C15 HfV₂ (Fd3̄m) / r2SCAN+D4 / E_f 0.04 eV/atom
ICl (P21/c) / r2SCAN0 / E_f -0.16 eV/atom; vs lab value: formation enthalpy = -8.44 kcal/mol (α, 298 K)
titanium carbosilicide MAX phase / revPBE+D3 / lattice constant a 3.017 angstrom / c-axis lattice parameter 17.431 angstrom; vs lab value: a = 3.066, c = 17.63 Å (powder X-ray diffraction)
T′-phase neodymium copper oxide / r2SCAN+D4 (remark: the highest of several in any direction; with HSE06's ε∞) / longitudinal-optical (LO) phonon frequency at the Brillouin zone center 627 cm^-1